Simulation summary

According to LDA, the neutral H interstitial (H_i) in Ga3 Mg1 (#194) (24-atom cell) (remark: doubtful) has a density of states within about 0.4 eV of the Fermi level of 0.400 states/eV per atom.
At the PBEsol level, Co2 Fe1 Ni1 (#160) shows a density of states within about 0.4 eV of the Fermi level of 1.081 states/eV per atom, a spin polarisation near the Fermi level of -58.71 % and a largest spin moment on one atom of 2.482 μB.
At the LDA level, a (001)-oriented Mo1 Si6 Ti2 surface (#21) (13.0 Å film) shows a density of states within about 0.2 eV of the Fermi level of 0.611 states/eV per atom.
According to PBE+D3(BJ), As substituting for S (site 2 of 2) in 4H-SnS2 (P63mc) (1 in 16) has a lattice constant a of 3.664 Å, a lattice constant c of 11.62 Å, a mean distance from the doped site to its 3 nearest neighbours of 2.742 Å and a change in volume per atom of 0.114 %.
At the r²SCAN+D3(BJ) level, Mo2 Nb1 Se8 W1 (#25) shows a volume of 21 Å³ per atom.
According to PBE, the (100) surface of MnP-type NiSi (Pnma) (5.2 Å film) has a work function of 4.9 eV. Experimentally, NiSi (Pnma) has a work function of 4.84 eV.
At the r²SCAN level, Li3 Na1 Nb4 O12 (#5) shows a mean electronic relative permittivity of 3.877 and a long-wavelength refractive index (mean over directions) of 1.969.
At the r²SCAN level, K2AlF5 (P4/mmm) (remark: doubtful: it includes the strain energy of another functional's geometry) shows an energy of formation of -3.5 eV per atom.
At the PBEsol level, Ge2 O8 Si1 Sn1 (#6) shows a mean distance from Si to its 6 nearest neighbours of 1.827 Å and a mean distance from Sn to its 6 nearest neighbours of 2.033 Å.
At the PBE level, AgBiS (Pnma) shows a lattice constant a of 12.52 Å, a lattice constant b of 4.401 Å, a lattice constant c of 6.365 Å, a density of 6.609 g/cm³, a mean distance to the nearest neighbour of 2.551 Å and a shortest distance between two atoms of 2.530 Å.
At the PBEsol level, a (110)-oriented Al2 Cu1 Ni1 surface (#123) (6.1 Å film) shows a surface energy of 1.5 J/m².
According to revPBE, Li2MnO2 (P-3m1) has a largest spin moment on one atom of 4.342 μB.
According to PBE, a neutral Cu-on-As antisite defect (Cu_As) in As1 Cu4 Sb1 (#99) (24-atom cell, from the pure elements) has a defect formation energy of 0.6 eV.
According to PBEsol, a (11-20)-oriented As1 Ga2 P1 surface (#156) (3.9 Å film) has an ionization potential of 5.7 eV.
At the LDA+U level, Bi replacing Ge (Bi_Ge) in Ge1 Li2 O5 Ti1 (#129) (1 in 4) shows a net spin moment of the cell of 1 μB and a largest spin moment on one atom of 0.176 μB.
According to PBE, the (110) surface of LaTaO4 (lanthanum orthotantalate) (#12) (7.7 Å film) has an ionization potential of 6.1 eV.
According to PBE+D3(BJ), a nanosheet of Pt1 Se4 Sn1 (#15) (1 layer) has an ionization potential of 5.9 eV.
At the PBEsol level, a (001)-oriented slab of CoP (cobalt monophosphide) (about 11 Å thick, with B for the outermost P) shows a mean distance to the nearest neighbour of 2.123 Å and a distance from a replaced site to the nearest atom of the rest of the film of 1.993 Å.
At the PBEsol level, Bi substituting for Sn (next to 11 Ag and 1 Cu) in Ag5CuSn2 (P21/m) (25% Bi) shows a density of states within about 0.4 eV of the Fermi level of 0.257 states/eV per atom.
At the AM05 level, Ge2 N1 O1 P1 (#9) shows a hole mass (harmonic mean over directions) of 1.384 m_e.
According to SevenNet-0 (machine-learned potential), FePtNi (P3m1) (remark: without LO-TO splitting) has a top optical phonon of 301 cm⁻¹.
At the r²SCAN+D3(BJ) level, a (001)-oriented rutile stannic oxide surface (#136) (9.7 Å film) shows a surface energy of 2.3 J/m².
At the LDA level, As1 Ga4 P3 (#215) shows a volume of 20 Å³ per atom.
At the r²SCAN level, a (100)-oriented Ge1 La1 Sc1 surface (#139) (4.3 Å film) shows a density of states within about 0.2 eV of the Fermi level of 1.033 states/eV per atom.